Calculated properties

fluorite-type cobalt disilicide, uniaxial strain ε = +1% along [111]
functional: GFN1-xTB (tight binding)
lowest optical phonon at the zone centre (negative if imaginary): 301.8 cm⁻¹

Na2Zn [#140]
functional: MACE-MPA-0 (machine-learned potential)
remark: doubtful: it relaxed to a cell whose proportions differ from the given one's by over 8%
lowest optical phonon at the zone centre (negative if imaginary): 64.21 cm⁻¹

InGaN2 [#156]
functional: PBE+D3(BJ)
lowest optical phonon at the zone centre (negative if imaginary): 103.3 cm⁻¹

barium aluminum tantalate [#225]
functional: vdW-DF-C09
lowest optical phonon at the zone centre (negative if imaginary): 143.6 cm⁻¹

YRu2Si2 [#139], at 12 GPa
functional: PET-OMat-S (machine-learned potential)
lowest optical phonon at the zone centre (negative if imaginary): 156.7 cm⁻¹

Pb6Hg2S3Se5 [#6]
functional: PET-OMAD-S (machine-learned potential)
lowest optical phonon at the zone centre (negative if imaginary): 14.19 cm⁻¹

scandium orthoaluminate [#161], (0001)-plane biaxial strain: +3%, cell clamped out of plane
functional: DFT (PBEsol)
lowest optical phonon at the zone centre (negative if imaginary): 218.3 cm⁻¹
mean electronic relative permittivity: 4.301
long-wavelength refractive index (mean over directions): 2.074
birefringence (extraordinary less ordinary index): -0.074

HfTiO4 [I-4m2]
functional: SevenNet-l3i5 (machine-learned potential)
lowest optical phonon at the zone centre (negative if imaginary): -125.6 cm⁻¹